Calculated properties

Crystal; Symmetry; System; Functional; Remark; Length of the most stretched Ir–Ir bond at 12% compressive strain [angstrom]; Length of the most stretched Ir–Ir bond at 14% compressive strain [angstrom]; Length of the most stretched Ir–Ir bond at 16% compressive strain [angstrom]; Length of the most stretched Ir–Ir bond at 17.4% compressive strain [angstrom]; Length of the most stretched Ir–Ir bond at 18% compressive strain [angstrom]; Length of the most stretched Ir–Ir bond at 18.5% compressive strain [angstrom]
Ir; Fm-3m, cubic; in compression along [110], other stresses relaxed; r2SCAN meta-GGA; past the first instability in r2SCAN; 2.726; 2.740; 2.768; 2.813; 2.839; 2.885